Formula, Case, Method, Remark, Result
InGaZnO4 in a low-density amorphous state at 5.24 g/cm³, "O atom (bonded to 2 Ga and 1 Zn; 2.98 Å from the defect) at an O vacancy (charge +2; the missing O was bonded to 1 In and 2 Ga; nearest metals Ga at 1.9 Å, Ga at 2.0 Å, In at 2.6 Å, In at 3.0 Å and Zn at 3.5 Å)", DFT-r2SCAN, such values missed their lab check; a learned potential made the glass, ¹⁷O C_Q 7.04 MHz; electric field gradient asymmetry parameter 0.24
α-cristobalite SiO2(101) with single silanols (one OH per surface Si) at 4.9 per nm², "reaction O-Sn(NMe2)3* + H2O → O-Sn(NMe2)2(OH)* + HNMe2 (co-reactant's ligand exchange; following O-H* + Sn(NMe2)4 → O-Sn(NMe2)3* + HNMe2; the grafted Sn is bonded to one O of the surface), 1.63 nm² cell", ωB97M-V//r2SCAN+rVV10 with a CCSD(T) cluster correction, not checked against measurements, "adsorption energy before reaction (negative if bound) -0.73 eV; ΔE_rxn from the separated reactants to the separated products 0.01 eV; energy of the adsorbed products relative to the separated reactants, before desorption -0.68 eV; energy needed to release the adsorbed product into the gas phase 0.69 eV"